NbAgO3 (R3c)
functional: r2SCAN
B_0: 146 GPa